DFT results

Calculations on La₂SeSO₆Cl₂ (space group Pm, No. 6) with PBEsol yield an enthalpy of formation of -2.16 eV/atom.